DFT results

EuYTl2 (space group P4/mmm) by DFT-r2SCAN → reflectance (450 nm) 59 %, reflectance (550 nm) 63 %, reflectance (633 nm) 62 %, reflectance (650 nm) 61 %
YScPdCu (space group F-43m) by DFT-r2SCAN → reflectance (450 nm) 27 %, reflectance (550 nm) 50 %, reflectance (633 nm) 57 %, reflectance (650 nm) 58 %
Sc3NiPd2Al3 (space group P-62m, no. 189) by DFT-r2SCAN → reflectance (450 nm) 55 %, reflectance (550 nm) 52 %, reflectance (633 nm) 54 %, reflectance (650 nm) 54 %
Pd2Pt8Ga (space group C2/m) by DFT-r2SCAN → reflectance (450 nm) 67 %, reflectance (550 nm) 72 %, reflectance (633 nm) 73 %, reflectance (650 nm) 73 %